With LAK, we obtain for CaLa₂Ru [P4/mmm, #123] a DOS near EF (about ±0.2 eV) of 0.861 states/eV per atom.

With DFT-PBEsol, we obtain for SrAu₅ [P6/mmm, #191] (on the lattice of SrPt5) a DOS near EF (about ±0.2 eV) of 0.344 states/eV per atom, an isotropically averaged Drude plasma energy of 5.588 eV, a ħω_p,ab of 4.583 eV, an ωp ∥ c of 7.189 eV, a mean ρ0 × λ over crystal directions of 13.56 10⁻¹⁶ Ω m² and a basal-plane ρλ of 17.93 10⁻¹⁶ Ω m².

With DFT-PBEsol, we obtain for ZnPb2SnTe4 [P2/m] a DOS near EF (about ±0.2 eV) of 0.169 states/eV per atom, a G_Hill of 20.68 GPa, a Hill-averaged Young's modulus of 54.28 GPa, a polycrystalline Poisson's ratio ν (Hill average) of 0.312, a longitudinal wave velocity of the polycrystalline aggregate of 3.140 km/s and a S-wave velocity of the polycrystalline material of 1.641 km/s.

Calculations on CuGa2S4 [I-4] with r²SCAN+rVV10 yield a DOS near EF (about ±0.2 eV) of 0.855 states/eV per atom.

Calculations on Ti₂ZrS₄Se₂ [P3m1, #156] (-0.5% biaxial strain in the (0001) plane) with DFT (LDA) yield a DOS near EF (about ±0.2 eV) of 0.259 states/eV per atom, an energy difference ΔE with respect to the unstrained lattice of 0.576 meV atom⁻¹ and a direction-averaged in-plane stress σip (positive for tension) of -0.757 GPa.

With SCAN+rVV10, we obtain for ZrTaAlC [P-6m2, #187] a DOS near EF (about ±0.2 eV) of 0.377 states/eV per atom and an energy per atom referenced to the P63mc structure of 9.99 meV atom⁻¹.

With BEEF-vdW, we obtain for Ir₅ZnAl₄ [P4/mmm, #123] a DOS near EF (about ±0.2 eV) of 0.136 states/eV per atom.

With hybrid DFT (HSE06), we obtain for BaAu2Sn2 [I4/mmm] (+1.5% shear strain between [110] and [001]) a DOS near EF (about ±0.2 eV) of 0.386 states/eV per atom, an energy difference ΔE with respect to the unstrained lattice of 0.502 meV atom⁻¹ and a shear stress τ of 0.426 GPa.

With DFT (r2SCAN), we obtain for Zr₆AgP₂ [P-62m, #189] a DOS near EF (about ±0.2 eV) of 0.799 states/eV per atom.

With mBEEF, we obtain for GeSi₅C₂ [Pmm2, #25] (+3.6% uniaxial strain along [100]) a DOS near EF (about ±0.2 eV) of 0.025 states/eV per atom, an energy difference ΔE with respect to the unstrained lattice of 13.86 meV atom⁻¹ and an applied uniaxial stress (σ > 0 for tension) of 8.194 GPa.

With optB86b-vdW, we obtain for SrBi₂S₆ [P-31m, #162] (-1% uniaxial strain along [1-100]) a DOS near EF (about ±0.2 eV) of 0.366 states/eV per atom.

Calculations on Pd₂AuSn [Fm-3m, #225] with DFT (LDA) yield a DOS near EF (about ±0.2 eV) of 0.427 states/eV per atom and an avg. Fermi velocity vF of 8.729 10⁵ m/s.